Simulation summary

## ordered Sc0.1Ga0.1Al0.8N in Cm
r2SCAN meta-GGA results
energy of mixing from GaAl4N5 and ScAl4N5 in the Imm2 structure: 3.883 meV/atom